First-principles data

crystal & system & functional & remark & result \\
\hline
Al adatom on fcc Al(210) & unreconstructed & RPBE & not checked against measurements; this ideal face wouldn't be stable in equilibrium & formation energy (against the bulk) -0.02 eV \\
amorphous 2:3:1 indium-gallium-zinc oxide & O atom (bonded to 1 In and 2 Ga; 3.34 Å from the defect) at interstitial H (charge -1; as a hydroxyl; nearest metals Ga at 2.5 Å, Ga at 2.7 Å, In at 2.8 Å, In at 3.0 Å and Ga at 3.2 Å) & HSE06 on r2SCAN geometries & such values missed their lab check; a learned potential made the glass; it may ionize in a larger cell; metals trap two of the electrons, and in HSE06 such forms are almost never as stable as charge +1 & quadrupole coupling C_Q of ¹⁷O 4.37 MHz \\
Pd_i in amorphous WN & relaxed from the largest voids, site-averaged & DFT (r2SCAN) & a learned potential made the glass & Bader charge of Pd (at rest) -0.06 e; Bader volume of Pd (at rest) 15.6 Å³; magnetic moment of Pd (at rest) 0.0 μB; distance from Pd to its nearest atom (at rest) 2.17 Å \\
polar orthorhombic (Pca21) HfO2 with Ti on 6.25% of the cation sites & (111) film at 0% biaxial strain, one quasi-random Hf30Ti2O64 cell, single domain, axis 1 the long one and 3 along the polarization as counted from fluorite & r2SCAN+rVV10 & not checked against measurements & piezoelectric constant e33 -1.59 C/m²; piezoelectric constant e31 -2.17 C/m²; piezoelectric constant e32 -1.76 C/m²; piezoelectric constant e15 -0.38 C/m²; piezoelectric constant e24 0.65 C/m² \\
the gas-phase reaction Zr(N(CH3)2)4 + cyclo[OSiH2OSiH2] → Zr(OSiH2OSiH2N(CH3)2)(N(CH3)2)3 & second reactant: a molecular model of a siloxane ring of two Si; surface modeled: silica & r2SCAN-D4//ωB97X-D3(BJ) & not checked against measurements; the new group bends back onto the metal, which a surface may not allow & reaction enthalpy at 298 K -193.9 kJ/mol \\
trigonal LiNbO3 & silicon atom occupying an oxygen lattice site (SiO) & DFT (r2SCAN) & - & unpaired electrons (charge +6) 0.0; unpaired electrons (charge +4) 0.0; unpaired electrons (charge +2) 0.0; unpaired electrons (charge +1) 1; unpaired electrons (charge 0) 0.0 \\
Pt(111), with a quarter layer of O in fcc hollows (2×2) & reaction Ru(dmbd)(CO)3 → Ru(dmbd)(CO)2* + CO* (dissociative adsorption; dmbd = 2,3-dimethylbutadiene), A = 1.07 nm² per surface cell & r2SCAN+rVV10 & - & Ru-C distance at the transition state (a bond that the reaction breaks) 2.68 Å; lower bound on the transition state's imaginary frequency 43 cm-1 \\
amorphous SiC:H dielectric whose H atomic fraction is 42% (represented by Si40C44H60) & one HCl molecule, at the limiting constriction of one model cell, a ring with 9 Si and 9 C, centered 1.59 Å from the closest atom of the gas-free glass, tightest contact H–H at 1.17 Å & r2SCAN+rVV10 & the glass is a bond-switching model; for the intact gas, which may also react with the glass; a lower path may be missing & length of the hop over the barrier 6.0 Å; largest net move of an atom of the glass in the hop over the barrier 0.5 Å; barrier of that single hop from its shallower side (at coarser settings) 2.24 eV; barrier of that single hop from its deeper side (at coarser settings) 2.87 eV \\
the gas-phase dissociative ionization e⁻ + IrOF → IrO⁺ + F + 2 e⁻ & - & r2SCAN-D4//ωB97X-D3(BJ) & not checked against measurements & thermochemical threshold energy at 0 K 14.58 eV \\
In-Ga-O in the amorphous phase (In:Ga at. ratio 1:5) & H atom (neighbours Ga at 1.65 Å (which has 4 O), Ga at 2.05 Å (5 O); nearest O at 2.52 and 2.62 Å) at an O vacancy holding one H (charge 0; as H on metal; the missing O was bonded to 3 Ga; nearest metals Ga at 1.8 Å, Ga at 2.0 Å, Ga at 2.7 Å, Ga at 3.1 Å and Ga at 3.4 Å) & HSE06 on r2SCAN geometries & not checked against measurements; a learned potential made the glass; this form is never the stable one in HSE06 & isotropic ¹H hyperfine coupling 5.3 MHz; principal ¹H hyperfine value (smallest in size) 4.2 MHz; principal ¹H hyperfine value (middle in size) 4.6 MHz; principal ¹H hyperfine value (largest in size) 7.0 MHz \\
gaseous AlMe2(OSiH3) & name: dimethyl(siloxo)aluminium & ωB97X-D3(BJ) & - & zero-point energy 2.761 eV \\
a-SiOₓ (x = 1.5, Si44O66 model) & reaction Si-O + H2O → Si-OH + H-O of one molecule with one Si-O bond, single 1.64 Å Si-O bond singled out for a low TS, attacked Si center bearing 3 O and 1 Si, outgoing O attached to 2 Si with its other bond 141° from the one that breaks & PBE0-D3(BJ) on r2SCAN+rVV10 geometries & barely checked against measurements; the glass is a bond-switching model; probably about 0.2 eV too low, to judge by coupled cluster on molecules & transition-state energy (relative to the free gas and the empty glass) 0.53 eV; activation barrier (from the molecule's lowest state beside the bond) 0.89 eV \\
adsorbed PCl3 on a fluorinated monoclinic HfO2 (-111) surface carrying 18.3 F atoms per nm² & adsorbed as the whole molecule, 0.76 per square nanometre & r2SCAN+rVV10 & the surface is metastable, as it has a lower form & net Bader charge on the adsorbate 0.10 e; vacuum level shift on adsorption -0.29 eV \\
the aqueous cleavage of the Si-O bond of Si(OH)-O at a corner of the prism Si6O9, on the edge between its two triangles, whose other corners bear H (a cluster model of SiO2) by OH⁻ & 3 further explicit waters, etchant at 1 mol/L, associative path & PBE0-D3(BJ)/SMD//B3LYP-D4 & this method missed its lab check; the change with temperature is unreliable & log10 of the Eyring rate per bond in s⁻¹ (80 °C, 1 mol/L of etchant) 2.3 \\
dissociation of gaseous Rh(OAc)2 into Rh(OAc) and OAc & - & B2GP-PLYP-D3(BJ)//ωB97X-D3(BJ) & not checked against measurements & bond dissociation energy at 0 K 3.97 eV \\
aqueous reaction with reactants CH3C(O)OOH and SiH(OH)(SiH3)(OSiH3) and products CH3COOH and Si(OH)2(SiH3)(OSiH3) & purely implicit solvation in pure water, undissociated molecules at 1 M & r2SCAN-D4/SMD//B3LYP-D4 & checked against only a few measurements & Gibbs energy of reaction at 25 °C -440.4 kJ/mol \\
an extra Ir atom in amorphous Al2O3 & charge +1, Fermi level at mid-gap, mean over cells' lowest sites & DFT (r2SCAN) & not checked against measurements; a learned potential made the glass; the glass settled further in some cells & solution energy (against bulk Ir) 4.10 eV; solution energy (against a free Ir atom) -3.00 eV \\
low quartz (SiO2) & gold in an interstitial position (Au_i), net spin moment: 1 μB for charge +2, 0 μB for charge +1 & hybrid DFT (HSE06) & such values missed their lab check & relaxation energy (charge +2, from the geometry of charge +1) 1.04 eV; Huang Rhys factor (charge +2, from the geometry of charge +1) 28; effective phonon energy (charge +2, along the +2/+1 configuration coordinate) 28 meV; relaxation energy (charge +1, from the geometry of charge +2) 1.17 eV; Huang Rhys factor (charge +1, from the geometry of charge +2) 34; effective phonon energy (charge +1, along the +2/+1 configuration coordinate) 26 meV \\
Co(CH5N)(H2O)5²⁺ (aq) & octahedral, quartet, ligand bound by 1 amine N; ligand, in any protonation state: methylamine & ωB97M-V/SMD//B3LYP-D4 with no outer waters & - & intrinsic atomic orbital charge on Co 1.42 e; intrinsic atomic orbital charge on the methylamine ligand 0.14 e; mean intrinsic atomic orbital charge per water ligand 0.09 e; intrinsic atomic orbital charge on the most positive H 0.435 e; spin population on Co 2.79 \\
zinc-blende Ge0.5Si0.5 & vanadium atom occupying a germanium lattice site, ordered structure, charge state -1, 2 unpaired electrons, free-carrier scattering neglected, defect concentration 1 × 10²⁰ cm⁻³ & r2SCAN + T-matrix and Boltzmann transport & this method missed its lab check on dopants that give free carriers; leaves out scattering by the defect's spin or reorientation; the real, disordered material conducts heat much less well & lattice thermal conductivity at 300 K (free paths limited by boundaries to 20 nm) 8.04 W/(m K); lattice thermal conductivity at 300 K (free paths limited by boundaries to 100 nm) 17.0 W/(m K); lattice thermal conductivity at 300 K (free paths limited by boundaries to 1000 nm) 31.8 W/(m K) \\
wurtzite AlN with Ca on 8.33% of the cation sites and Hf on 8.33% of the cation sites & (0001) film at -2% biaxial strain, one quasi-random Al40Ca4Hf4N48 cell & DFT (r2SCAN) & not checked against measurements & longitudinal sound speed along c at open circuit 9.24 km/s \\
clean W(110) surface & reaction SiMe2(C2H4CF3)(NMe2) → SiMe2(C2H4CF3)* + NMe2* (SiMe2(C2H4CF3)(NMe2) = (dimethylamino)dimethyl(3,3,3-trifluoropropyl)silane), A = 1.13 nm² per cell & r2SCAN+rVV10 & not checked against measurements & reaction energy (from the separated reactants to the adsorbed products, with the surface annealed) -2.55 eV \\
In-Zn-O in the amorphous phase (In:Zn at. ratio 1:2) & O atom (bonded to 1 In and 2 Zn; to 2 In and 2 Zn without the defect; 3.82 Å from the defect) at an O vacancy holding two H (charge +2; as one H on metal and a hydroxyl; the missing O was bonded to 2 In and 2 Zn; nearest metals Zn at 2.0 Å, In at 2.1 Å, In at 2.6 Å, Zn at 3.0 Å and Zn at 3.0 Å) & LAK on r2SCAN geometries & such values missed their lab check; a learned potential made the glass & quadrupole coupling C_Q of ¹⁷O 2.24 MHz \\
CH2OH⁻ formation from CF3CH2OH by gas-phase DEA with loss of neutral CF3 & parent molecule: 2,2,2-trifluoroethanol & r2SCAN-D4//ωB97X-D3(BJ) & not checked against measurements & thermochemical threshold energy at 0 K 4.15 eV \\
reaction Rh(cod)(Cp)* → Rh(cyclo[CH2CH2CHCHCH2CHCHCH])(Cp)* + H* on Rh(111) precovered with 5.1 H per nm² & 1.57 nm² cell, cod: 1,5-cyclooctadiene & harmonic transition-state theory on rev-vdW-DF2 & this method missed its lab check on clean surfaces' barriers; any barrier to entering the layer is left out; may be too fast, as any rise to the separated fragments isn't counted & log10 of the reaction probability per collision from the gas (300 °C, if the layer doesn't block it) 0.0 \\
0.25 ML O(fcc)/Ir(111)-(2×2) & C atom (bonded to H, C and N, and to O of the surface) of intact adsorbed pyrrole, at a coverage of 0.98/nm² & RPBE ΔSCF on r2SCAN+rVV10 geometries & not checked against measurements; a bond of the surface opens & core-level C 1s binding-energy shift (relative to C bonded to H, N and C in gaseous pyrrole, after adding the adsorbate-free surface's work function) 1.18 eV \\
H-terminated Si(111) with one H per top-layer Si atom & etch step (*Si)SiF3 + HCl(g) → *SiH + SiClF3(g) (HCl breaking the last Si-Si back bond; once the site has reacted with 2 HF), surface area of 1.15 nm² per cell & transition-state theory on ωB97M-V//r2SCAN+rVV10 with a CCSD(T) cluster correction & r2SCAN+rVV10 missed its lab check on barriers; a higher saddle may lie on the way; other bonds change too & log10 of the rate of crossing the barrier in s⁻¹ (from the gas at 1 Torr, per free site, 25 °C) -28.0; log10 of the rate of crossing the barrier in s⁻¹ (from the gas at 1 Torr, per free site, 250 °C) -14.6; log10 of the rate of crossing the barrier in s⁻¹ (from the gas at 1 Torr, per free site, 600 °C) -7.3; log10 of the rate constant of crossing the barrier in s⁻¹ (from the adsorbed state, 25 °C) -21.7; log10 of the rate constant of crossing the barrier in s⁻¹ (from the adsorbed state, 250 °C) -7.2 \\
O vacancy with 2 added F atoms near the amorphous HfO2/amorphous InGaZnO4 interface & 2.4 angstroms inside the InGaZnO4 (amorphous) from interface 1 & HISS & one site in one model; includes a wider rearrangement of the stack; a lower structure may be missing; not checked against measurements & binding energy (positive if bound) relative to 2 free F atoms (Fermi level at the VBM of amorphous InGaZnO4) 1.67 eV; binding energy (positive if bound) relative to 2 free F atoms (Fermi level at mid-gap of amorphous InGaZnO4) 5.22 eV; binding energy (positive if bound) relative to 2 free F atoms (Fermi level at the CBM of amorphous InGaZnO4) 8.77 eV \\
gaseous SiMeF & name: fluoro(methyl)silicon & ωB97M-V//ωB97X-D3(BJ) & not checked against measurements & vertical ionization energy 9.07 eV; adiabatic ionization energy 8.79 eV; vertical electron affinity 0.14 eV; anion vertical detachment energy 0.37 eV \\
rupture of the silicon–oxygen bond of the low-k organosilicate model compound Si(CH3)(OH)2-OSi(OH)3 by the HF2⁻ anion in an aqueous medium & 3 added explicit waters, c(etchant) = 1 mol/L, along the associative path & PBE0-D3(BJ)/SMD//B3LYP-D4 & this method missed its lab check; in ωB97M-V/SMD it lies below a neighboring minimum, so is no barrier from that side & Gibbs energy of the second transition state relative to the separated reactants (H transfer, 25 °C) 45.6 kJ/mol \\
Al(CH3)3I on the Al-terminated (001) surface of θ-phase CuAl2 & - & RPBE//rev-vdW-DF2 & the same calculation in rev-vdW-DF2 missed its lab check; some starts fell apart, so it may be short-lived & formation energy (against Al(s), CH4(g), HI(g) and H2(g)) 0.61 eV \\
C_N at the 180° (21-30) domain wall in wurtzite AlN & IDB* domain wall, kink-to-kink distance 2½ cells, step carried by the kinks already present, charge state q = -1, planar defect density of 1 per 82 Å² of wall & r2SCAN on r2SCAN+rVV10 geometries & not checked against measurements; uncorrected for its images' field, which can attract the wall & binding energy to the wall (positive if they attract) 0.014 eV; size of its energy difference between the two domains 0.000 eV \\